DFT results

Compound & Symmetry & System & Theory & Remark & Result \\
\hline
Co2NiAl & Fm-3m & +1.6% uniaxial strain along [111] & BEEF-vdW & - & density of states N(E) averaged over approximately E_F ± 0.2 eV 0.803 states/eV per atom; mean Fermi speed 2.615 10⁵ m/s; spin polarization P close to the Fermi level -40.59 %; maximum site-projected spin moment 1.143 μB; strain energy 2.907 meV per atom; uniaxial tensile stress (negative in compression) 5.151 GPa \\
TaPtCoZn & F-43m & - & rMS-RPBEl & not the ground state & density of states N(E) averaged over approximately E_F ± 0.2 eV 0.204 states/eV per atom; mean Fermi speed 3.489 10⁵ m/s; spin polarization P close to the Fermi level 60.28 %; maximum site-projected spin moment 1.678 μB \\